{"compound": "wurtzite GaN", "space_group": "P63mc", "system": "Fe on Ga's site, charge -1, spin 2, about Cs symmetry, nucleus: Ga with 4 N at 1.91 to 1.96 Å, 3.17 Å from the atom with the most spin, mean of 2 alike", "method": "r2SCAN on HSE06 geometries", "remark": "the isotropic part lacks core polarization; in a test radical the isotropic part was over 25% off the all-electron value", "isotropic ⁶⁹Ga hyperfine coupling a [MHz]": 12.7, "axial ⁶⁹Ga hyperfine coupling b (A∥ = a + 2b) [MHz]": 0.71}